Computed values

Formula & Space group & Theory & Mean distance between the Ru site and its first-shell neighbors [Å] \\
\hline
Ru₃Al₄ & Cm, monoclinic & GGA-PBEsol & 2.706 \\